Simulation summary

Task: estimate the PBEsol result for K4HfCO6 [Imm2].
Answer: E_f -2.05 eV/atom